We ran r2SCAN on BaCdMnO4 (space group Fmm2) and found that its density is 6.742 g/cm³, its mean distance to the nearest neighbour is 2.068 Å, its lattice constant a is 5.399 Å, its lattice constant b is 5.400 Å, its lattice constant c is 12.46 Å and its mean distance from the Cd site to its 9 nearest neighbours is 2.603 Å.
When Co6TiSi4 (space group P-6m2) is calculated with PBEsol, the density is 6.843 g/cm³, the mean distance to the nearest neighbour is 2.271 Å, the lattice constant a is 6.451 Å, the lattice constant c is 3.460 Å and the mean distance from the Ti site to its 12 nearest neighbours is 2.803 Å.
We ran r2SCAN on In2Ga5PSb6 (space group R3m) and found that its density is 5.410 g/cm³, its mean distance to the nearest neighbour is 2.630 Å, its lattice constant a is 4.358 Å, its lattice constant c is 75.02 Å and its mean distance from the Sb site to its 4 nearest neighbours is 2.698 Å.
When orthorhombic GaAl2BSb4 (space group Imm2) is calculated with r2SCAN, the density is 4.877 g/cm³, the mean distance to the nearest neighbour is 2.494 Å, the lattice constant a is 4.428 Å, the lattice constant b is 13.65 Å, the lattice constant c is 7.003 Å and the mean distance from the Sb site to its first shell of neighbours is 2.545 Å.
We ran PBEsol on CoPtV2Si4 (space group Pm) and found that its density is 7.463 g/cm³, its mean distance to the nearest neighbour is 2.373 Å, its lattice constant a is 5.829 Å, its lattice constant b is 2.806 Å, its lattice constant c is 6.374 Å and its β of the conventional cell is 91.72 °.
We ran HSE06 on Cs3Rb2AuSbP (space group R3m) and found that its density is 4.722 g/cm³, its mean distance to the nearest neighbour is 3.223 Å, its lattice constant a is 6.249 Å, its lattice constant c is 28.68 Å and its mean distance from the P site to its first shell of neighbours is 2.358 Å.
When monoclinic Ru6AgCu (space group C2/m) is calculated with PBEsol, the density is 11.95 g/cm³, the mean distance to the nearest neighbour is 2.604 Å, the lattice constant a is 8.651 Å, the lattice constant b is 3.717 Å, the lattice constant c is 7.455 Å and the β of the conventional cell is 115.6 °.
When In2Al3N4Sb (space group Imm2) is calculated with r2SCAN, the density is 5.409 g/cm³, the mean distance to the nearest neighbour is 2.019 Å, the lattice constant a is 3.290 Å, the lattice constant b is 17.71 Å, the lattice constant c is 5.147 Å and the mean distance from the N site to its 4 nearest neighbours is 2.048 Å.
We ran r2SCAN on trigonal Ni3Au6Sn2Bi (space group P3m1) and found that its density is 13.45 g/cm³, its mean distance to the nearest neighbour is 2.670 Å, its lattice constant a is 4.278 Å, its lattice constant c is 14.06 Å and its mean distance from the Au site to its first shell of neighbours is 2.994 Å.
Measurements on CaSn3 (Pm-3m) find a density of 5.989 g/cm³ (298 K) and a = 4.742 Å (ordered Cu3Au type). We ran r2SCAN on cubic CaSn3 (space group Pm-3m) and found that its density is 6.171 g/cm³, its mean distance to the nearest neighbour is 3.353 Å, its lattice constant a is 4.742 Å and its mean distance from the Sn site to its 12 nearest neighbours is 3.353 Å.
When BaSb3 (space group P21/c) (at 8 GPa) is calculated with r2SCAN, the density is 7.238 g/cm³, the mean distance to the nearest neighbour is 3.056 Å, the shortest distance from Ba to its first shell of neighbours is 3.375 Å, the longest distance from Ba to its first shell of neighbours is 3.492 Å and the change in volume is -22.86 %.
When rhombohedral In6AlN3As4 (space group R3m) is calculated with r2SCAN, the density is 7.139 g/cm³, the mean distance to the nearest neighbour is 2.547 Å, the lattice constant a is 3.575 Å, the lattice constant c is 66.67 Å and the mean distance from the N site to its 6 nearest neighbours is 2.405 Å.